DFT results

When CaY2Rh2 (P4/mbm, #127) is calculated with DFT-r2SCAN, the mean Bader basin volume V_Bader of Ca is 15.9 Å3, the mean Bader basin volume V_Bader of Y is 16.8 Å3 and the mean Bader basin volume V_Bader of Rh is 32.4 Å3. We ran DFT-r2SCAN on La4Mg3Ir2 (P2/m, #10) and found that its mean Bader basin volume V_Bader of La is 27.4 Å3, its mean Bader basin volume V_Bader of Mg is 25.4 Å3 and its mean Bader basin volume V_Bader of Ir is 33.4 Å3. When CaAu6Zn4 (P-6m2) is calculated with DFT-r2SCAN, the mean Bader basin volume V_Bader of Ca is 14.2 Å3, the mean Bader basin volume V_Bader of Au is 22.1 Å3 and the mean Bader basin volume V_Bader of Zn is 12.5 Å3. We ran r²SCAN+rVV10 on C24H28Cl4N4O4Pt (P-1, #2) and found that its mean Bader basin volume V_Bader of N is 13.6 Å3, its mean Bader basin volume V_Bader of H is 6.3 Å3, its mean Bader basin volume V_Bader of Pt is 13.7 Å3, its mean Bader basin volume V_Bader of C is 10.0 Å3, its mean Bader basin volume V_Bader of O is 15.4 Å3 and its mean Bader basin volume V_Bader of Cl is 31.1 Å3. When C12H11N3O3 (P-1, #2) is calculated with r²SCAN+rVV10, the mean Bader basin volume V_Bader of C is 9.5 Å3, the mean Bader basin volume V_Bader of H is 6.0 Å3, the mean Bader basin volume V_Bader of O is 16.6 Å3 and the mean Bader basin volume V_Bader of N is 11.1 Å3. When MnSbSe2Br (Pnma, #62) is calculated with r²SCAN+rVV10, the mean Bader basin volume V_Bader of Mn is 12.4 Å3, the mean Bader basin volume V_Bader of Sb is 23.7 Å3, the mean Bader basin volume V_Bader of Se is 28.7 Å3 and the mean Bader basin volume V_Bader of Br is 32.3 Å3. We ran DFT-r2SCAN on InF2 (C2/m) and found that its mean Bader basin volume V_Bader of In is 16.1 Å3 and its mean Bader basin volume V_Bader of F is 14.1 Å3. When CuAl (P4/mmm, #123) is calculated with DFT-r2SCAN, the mean Bader basin volume V_Bader of Cu is 17.8 Å3 and the mean Bader basin volume V_Bader of Al is 8.1 Å3. We ran r²SCAN+U on La2MgWO6 (P-1, #2) and found that its mean Bader basin volume V_Bader of La is 17.9 Å3, its mean Bader basin volume V_Bader of Mg is 4.4 Å3, its mean Bader basin volume V_Bader of W is 10.7 Å3 and its mean Bader basin volume V_Bader of O is 12.7 Å3. We ran DFT-r2SCAN on Cs2Na3TlO4 (P2_1/c, #14) and found that its mean Bader basin volume V_Bader of Cs is 34.2 Å3, its mean Bader basin volume V_Bader of Na is 8.6 Å3, its mean Bader basin volume V_Bader of Tl is 20.5 Å3 and its mean Bader basin volume V_Bader of O is 19.2 Å3. When C15H12Br2N2 (P-1, #2) is calculated with r²SCAN+rVV10, the mean Bader basin volume V_Bader of C is 9.9 Å3, the mean Bader basin volume V_Bader of H is 6.4 Å3, the mean Bader basin volume V_Bader of N is 11.5 Å3 and the mean Bader basin volume V_Bader of Br is 36.0 Å3. When Sc6Se5S (C2/m, #12) is calculated with DFT-r2SCAN, the mean Bader basin volume V_Bader of Sc is 11.5 Å3, the mean Bader basin volume V_Bader of Se is 29.4 Å3 and the mean Bader basin volume V_Bader of S is 25.1 Å3.